Calculated properties

Q: What does r2SCAN+rVV10 give for CsAgHg2Si2Te6 (P-1)?
A: The D_calc is 5.69 g/cm^3 and the cohesive energy Ec is 2.82 eV atom⁻¹.

Task: estimate the rev-vdW-DF2 result for MoGeSi (P4/nmm).
Answer: D_calc 7.57 g/cm^3, ΔE vs. competing phases 26 meV atom⁻¹ and density of states at the Fermi level 0.12 per eV per atom

Task: estimate the DFT (r2SCAN) result for EuCu6HfSb6F42 (R-3).
Answer: D_calc 4.25 g/cm^3, ΔE vs. competing phases 82 meV atom⁻¹ and cohesive energy Ec 3.94 eV atom⁻¹

Q: What does r2SCAN+rVV10 give for Th2CAs (No. 166)?
A: The D_calc is 9.98 g/cm^3, the cohesive energy Ec is 6.89 eV atom⁻¹ and the density of states at the Fermi level is 0.448 per eV per atom.

Q: What does DFT (r2SCAN) give for Ba4Sr5B6N12 (P-43m)?
A: The D_calc is 4.24 g/cm^3, the ΔE vs. competing phases is 19 meV atom⁻¹ and the cohesive energy Ec is 5.38 eV atom⁻¹.

Task: estimate the DFT (r2SCAN) result for NiAs2O4 (P42/mbc).
Answer: D_calc 4.74 g/cm^3, ΔE vs. competing phases -35 meV atom⁻¹ and cohesive energy Ec 4.38 eV atom⁻¹

Task: estimate the DFT (r2SCAN) result for Li10Mg9Ta4O24 (P1).
Answer: D_calc 5.19 g/cm^3, ΔE vs. competing phases 1 meV atom⁻¹ and cohesive energy Ec 5.63 eV atom⁻¹

Task: estimate the r2SCAN+rVV10 result for KPb14MoS16 (I4/mmm).
Answer: D_calc 7.13 g/cm^3, ΔE vs. competing phases 31 meV atom⁻¹ and cohesive energy Ec 3.79 eV atom⁻¹

Task: estimate the vdW-DF3-opt2 result for WSeS (No. 6).
Answer: D_calc 8.49 g/cm^3 and ΔE vs. competing phases 4 meV atom⁻¹

Q: What does DFT (r2SCAN) give for In2GaAs3 (Imm2)?
A: The D_calc is 5.48 g/cm^3, the ΔE vs. competing phases is 14 meV atom⁻¹ and the cohesive energy Ec is 3.11 eV atom⁻¹.

Task: estimate the r2SCANh result for BiRhTi4Sn14O40 (No. 2).
Answer: D_calc 6.65 g/cm^3

Q: What does r2SCAN+rVV10 give for K2Ba3Hf2O5ClF5 (P4/nmm)?
A: The D_calc is 5.72 g/cm^3, the ΔE vs. competing phases is 46 meV atom⁻¹ and the cohesive energy Ec is 5.95 eV atom⁻¹.

Q: What does r2SCAN+U give for PbMn2Ti3O12 (No. 113)?
A: The D_calc is 5.68 g/cm^3.

Q: What does r2SCAN+rVV10 give for Na5Bi6Te12 (No. 166)?
A: The D_calc is 6.44 g/cm^3, the ΔE vs. competing phases is 26 meV atom⁻¹, the cohesive energy Ec is 2.78 eV atom⁻¹ and the density of states at the Fermi level is 0.31 per eV per atom.

Q: What does DFT (r2SCAN) give for Ru8Al16H (No. 25) (no spin)?
A: The D_calc is 6.19 g/cm^3, the cohesive energy Ec is 5.08 eV atom⁻¹ and the density of states at the Fermi level is 0.362 per eV per atom.

Task: estimate the DFT (r2SCAN) result for Ni7PdAl2 (No. 83).
Answer: D_calc 8.33 g/cm^3, ΔE vs. competing phases 66 meV atom⁻¹, cohesive energy Ec 4.70 eV atom⁻¹ and density of states at the Fermi level 0.78 per eV per atom

Q: What does r2SCAN+U give for Cu3CdO4 (No. 223)?
A: The D_calc is 7.13 g/cm^3 and the ΔE vs. competing phases is 58 meV atom⁻¹.

Q: What does DFT (r2SCAN) give for MgAu3 (No. 139)?
A: The D_calc is 14.79 g/cm^3, the ΔE vs. competing phases is 5 meV atom⁻¹, the cohesive energy Ec is 3.40 eV atom⁻¹ and the density of states at the Fermi level is 0.24 per eV per atom.

Q: What does DFT (r2SCAN) give for ordered In0.5Ga0.5As (No. 33)?
A: The D_calc is 5.45 g/cm^3, the ΔE vs. competing phases is 17 meV atom⁻¹ and the cohesive energy Ec is 3.14 eV atom⁻¹.

Q: What does r2SCAN+rVV10 give for CdPdSn2O7 (Cmcm)?
A: The D_calc is 7.50 g/cm^3, the ΔE vs. competing phases is 43 meV atom⁻¹ and the cohesive energy Ec is 4.40 eV atom⁻¹.

Q: What does DFT (r2SCAN) give for RbKPdTeO5 (No. 11)?
A: The D_calc is 5.38 g/cm^3, the ΔE vs. competing phases is -3 meV atom⁻¹ and the cohesive energy Ec is 3.80 eV atom⁻¹.

Task: estimate the r2SCAN+rVV10 result for CsAlS4 (P4/ncc).
Answer: D_calc 2.88 g/cm^3, ΔE vs. competing phases 132 meV atom⁻¹ and cohesive energy Ec 3.71 eV atom⁻¹

Q: What does DFT-PBEsol give for La16Rh15In8B (No. 44)?
A: The D_calc is 8.66 g/cm^3, the ΔE vs. competing phases is 56 meV atom⁻¹ and the density of states at the Fermi level is 0.62 per eV per atom.

Task: estimate the DFT (r2SCAN) result for Re5CN (P-6m2).
Answer: D_calc 19.02 g/cm^3, ΔE vs. competing phases 12 meV atom⁻¹, cohesive energy Ec 7.24 eV atom⁻¹ and density of states at the Fermi level 0.31 per eV per atom